DFT results

W<sub>3</sub>GeSi<sub>5</sub> [Cm, monoclinic], uniaxial strain ∥ [010]: +3%
functional: DFT-PBEsol
energy relative to the unstrained cell: 16.16 meV/atom
uniaxial stress, positive in tension: 12.34 GPa